First-principles data

1. 180° domain wall on the (21-30) plane in wurtzite GaN, kinked IDB*, kink spacing 2½ cells, migrating by kink motion, +2% biaxial strain perpendicular to the polar axis: r²SCAN+rVV10 mean bond length of Ga (inside a domain) 1.964 Å, mean bond length of Ga (at the wall) 1.960 Å, mean bond length of Ga (at the moving wall's transition state) 1.968 Å
2. Ga-doped rutile TiO2 with 2 Ga replacing Ti and 1 O vacancy per 8 formula units, film orientation: (001), biaxial strain: +2%, space group: P1, configuration: lowest in energy found: r²SCAN+rVV10 (remark: not checked against measurements) mean bond length of Ga 1.931 Å, shortest bond of Ga 1.859 Å, effective coordination number of Ga 4.9, largest displacement of Ga from its ideal site 0.39 Å, mean bond length of Ti 1.945 Å, shortest bond of Ti 1.733 Å
3. 180° domain wall on the (11-20) plane in wurtzite Ga0.625Sc0.375N, armchair inversion domain wall, one random 240-site supercell: r²SCAN+rVV10 mean bond length of Ga (inside a domain) 1.963 Å, mean bond length of Sc (inside a domain) 2.079 Å, mean bond length of Ga (at the wall) 1.961 Å, mean bond length of Sc (at the wall) 2.079 Å
4. rutile-phase TiO2 containing 4 Ga and 4 Ta in place of Ti atoms per 8 formula units, lowest-energy configuration found, relaxed to zero stress, space group P-421m: r²SCAN+rVV10 (remark: not checked against measurements) mean bond length of Ga 1.989 Å, shortest bond of Ga 1.955 Å, effective coordination number of Ga 6, largest displacement of Ga from its ideal site 0.01 Å, mean bond length of Ta 1.978 Å, shortest bond of Ta 1.924 Å